Computed values

[DFT-r2SCAN] V6NiP (P-3): crystallographic density D_x = 6.647 g/cc, average nearest-neighbor distance = 2.368 Å, lattice parameter along the a axis = 6.536 Å, c = 8.009 Å
[DFT-r2SCAN] La2Co2NiPt (Pmma), Pmma order with 100% unlike pairs: crystallographic density D_x = 8.809 g/cc, average nearest-neighbor distance = 2.590 Å, lattice parameter along the a axis = 8.292 Å, cell parameter along the b axis = 4.057 Å, c = 7.279 Å
[DFT-r2SCAN] SbB2NAs2 (Imm2): crystallographic density D_x = 5.576 g/cc, average nearest-neighbor distance = 1.956 Å, lattice parameter along the a axis = 2.878 Å, cell parameter along the b axis = 3.327 Å, c = 19.11 Å, average distance from the B site to its first coordination shell = 1.910 Å
[DFT-PBEsol] Al2Cu4Ni (I4mm, #107): crystallographic density D_x = 7.112 g/cc, average nearest-neighbor distance = 2.477 Å, lattice parameter along the a axis = 3.049 Å, c = 18.42 Å, ⟨d⟩ from the Ni site to its 12 NNs = 2.585 Å